Computed values

Crystal; Space group; System; Theory; Result
Co₂PdNi₆(001) surface; C2/m; 14.2 Å film; PBEsol; "⟨dNN⟩ 2.406 Å; distance between the top and bottom atomic planes of the slab 13.22 Å; min. internuclear distance 2.322 Å"
WMoIrAg(001) surface; Pmma; 9.8 Å film; r2SCAN; "⟨dNN⟩ 2.689 Å; distance between the top and bottom atomic planes of the slab 7.845 Å; min. internuclear distance 2.663 Å"
Mo₂CrRuN₄(112̄0) surface; P3m1; 5.6 Å film; r2SCAN; "⟨dNN⟩ 1.983 Å; distance between the top and bottom atomic planes of the slab 4.285 Å; min. internuclear distance 1.904 Å"
WPt₃(100) surface; Pmmn; 4.5 Å film; r2SCAN; "⟨dNN⟩ 2.584 Å; distance between the top and bottom atomic planes of the slab 2.599 Å; min. internuclear distance 2.569 Å"
TaW4; I4/m; (100) surface, 14.2 Å film; r2SCAN; "⟨dNN⟩ 2.699 Å; distance between the top and bottom atomic planes of the slab 13.07 Å; min. internuclear distance 2.593 Å"
Sc₄BBi₂(001) surface; I4/mmm; 22.4 Å film; r2SCAN; "⟨dNN⟩ 2.527 Å; distance between the top and bottom atomic planes of the slab 19.66 Å; min. internuclear distance 2.260 Å"
Se(001) surface; Cmcm; 11.3 Å film; PBEsol; "⟨dNN⟩ 2.403 Å; distance between the top and bottom atomic planes of the slab 9.303 Å; min. internuclear distance 2.403 Å"
Sc2SiSe; Cmcm; (001) surface, 7.4 Å film; r2SCAN; "⟨dNN⟩ 2.620 Å; distance between the top and bottom atomic planes of the slab 6.107 Å; min. internuclear distance 2.426 Å"
MgYRh(101̄0) surface; P6̄2m; 12.5 Å film; r2SCAN; "⟨dNN⟩ 2.742 Å; distance between the top and bottom atomic planes of the slab 11.20 Å; min. internuclear distance 2.625 Å"
Sr₂CaI₆; C2/m; free-standing 2D crystal, 2 layers; HSE06+D3; "⟨dNN⟩ 3.215 Å; vertical distance between the top and bottom atoms 10.84 Å; mean interlayer d-spacing 7.205 Å"
1T-HfS₂; P3̄m1; free-standing 2D crystal, 1 layer; r2SCAN+D3(BJ); "⟨dNN⟩ 2.537 Å; vertical distance between the top and bottom atoms 2.866 Å; cell length a 3.627 Å"
RhAuIn4; -; (101) film, about 7 Å thick ({111} on the underlying cubic axes), with Al for the outermost In; PBEsol; "⟨dNN⟩ 2.614 Å; vertical distance between the top and bottom atoms 5.201 Å; substituent–host NN distance in the slab 2.467 Å"
Pt₄Pd₅Zn₄(110) surface; I4/m; 20.5 Å film; r2SCAN; "⟨dNN⟩ 2.592 Å; distance between the top and bottom atomic planes of the slab 19.60 Å; min. internuclear distance 2.492 Å"
Ti₆CuGa₂(101̄0) surface; P6̄2m; 6.3 Å film; r2SCAN; "⟨dNN⟩ 2.633 Å; distance between the top and bottom atomic planes of the slab 4.807 Å; min. internuclear distance 2.522 Å"
Sc3TiIr4; P4/mmm; (110) surface, 10.9 Å film; r2SCAN; "⟨dNN⟩ 2.673 Å; distance between the top and bottom atomic planes of the slab 9.174 Å; min. internuclear distance 2.498 Å"
Nb₂RuCo₃(101̄0) surface; P6₃/mmc; 4.1 Å film; r2SCAN; "⟨dNN⟩ 2.404 Å; distance between the top and bottom atomic planes of the slab 2.834 Å; min. internuclear distance 2.224 Å"
ordered Rb₀.₅Li₀.₅Br(100) surface; Immm; 10.7 Å film; HSE06; "⟨dNN⟩ 2.686 Å; distance between the top and bottom atomic planes of the slab 8.631 Å; min. internuclear distance 2.393 Å"
SrAu2AgAl2; -; (11-20) film, about 9 Å thick, with Cd for the outermost Ag; PBEsol; "⟨dNN⟩ 2.711 Å; vertical distance between the top and bottom atoms 7.217 Å; substituent–host NN distance in the slab 2.880 Å"
Ag₉Cu(110) surface; Pmmm; 9.3 Å film; r2SCAN; "⟨dNN⟩ 2.798 Å; distance between the top and bottom atomic planes of the slab 7.037 Å; min. internuclear distance 2.592 Å"
La₃Pd₂NiSn₃(101̄0) surface; P6̄2m; 13.1 Å film; r2SCAN; "⟨dNN⟩ 2.868 Å; distance between the top and bottom atomic planes of the slab 11.76 Å; min. internuclear distance 2.720 Å"
CaRu₂GeAs(100) surface; I4mm; 6.3 Å film; r2SCAN; "⟨dNN⟩ 2.550 Å; distance between the top and bottom atomic planes of the slab 4.328 Å; min. internuclear distance 2.351 Å"
RuRh₂NiAl₄(110) surface; P4mm; 10.5 Å film; r2SCAN; "⟨dNN⟩ 2.501 Å; distance between the top and bottom atomic planes of the slab 8.485 Å; min. internuclear distance 2.388 Å"
GdTe2; P4/nmm; (100) surface, 4.4 Å film; PBEsol; "⟨dNN⟩ 3.083 Å; distance between the top and bottom atomic planes of the slab 3.486 Å; min. internuclear distance 3.011 Å"
Hf6Zn7; R-3m; (10-11) surface, 4.4 Å film; r2SCAN; "⟨dNN⟩ 2.694 Å; distance between the top and bottom atomic planes of the slab 3.634 Å; min. internuclear distance 2.574 Å"
FeRhCu₂(100) surface; I4̄m2; 5.5 Å film; r2SCAN; "⟨dNN⟩ 2.537 Å; distance between the top and bottom atomic planes of the slab 3.757 Å; min. internuclear distance 2.515 Å"
Hf2NiCu3Al2; P3m1; (11-20) surface, 8.3 Å film; r2SCAN; "⟨dNN⟩ 2.500 Å; distance between the top and bottom atomic planes of the slab 6.363 Å; min. internuclear distance 2.357 Å"
ZrTi₆Sb₆(101̄1) surface; P6/mmm; 4.3 Å film; r2SCAN; "⟨dNN⟩ 2.790 Å; distance between the top and bottom atomic planes of the slab 4.069 Å; min. internuclear distance 2.767 Å"
RbNaSe; P4/nmm; (100) surface, 7.2 Å film; HSE06; "⟨dNN⟩ 2.985 Å; distance between the top and bottom atomic planes of the slab 5.061 Å; min. internuclear distance 2.737 Å"
PdAuSb2; -; (10-10) film, about 15 Å thick, with As for the outermost Sb; PBEsol; "⟨dNN⟩ 2.685 Å; vertical distance between the top and bottom atoms 12.60 Å; substituent–host NN distance in the slab 2.527 Å"
FePdSb₄(010) surface; P2₁/c; 12.7 Å film; r2SCAN; "⟨dNN⟩ 2.533 Å; distance between the top and bottom atomic planes of the slab 10.45 Å; min. internuclear distance 2.410 Å"
CsUAgSe₃(110) surface; Cmcm; 8.1 Å film; PBEsol; "⟨dNN⟩ 2.732 Å; distance between the top and bottom atomic planes of the slab 6.676 Å; min. internuclear distance 2.486 Å"
MgTaGe; -; (001) film, about 14 Å thick (on the ordered crystal's own axes), with Cd for the outermost Mg; PBEsol; "⟨dNN⟩ 2.759 Å; vertical distance between the top and bottom atoms 11.53 Å; substituent–host NN distance in the slab 2.817 Å"